Calculated properties

Calculations on NiPt<sub>2</sub>CoSi<sub>4</sub> (space group Pm, No. 6) ((001)-plane biaxial strain: +1.5%, cell clamped out of plane) with DFT (PBEsol) yield a DOS within ~0.2 eV of E<sub>F</sub> of 0.265 states/eV per atom, a strain-induced change in total energy of 8.380 meV per atom and an average in-plane stress (σ<sub>xx</sub> + σ<sub>yy</sub>)/2 (tensile > 0) of 6.428 GPa.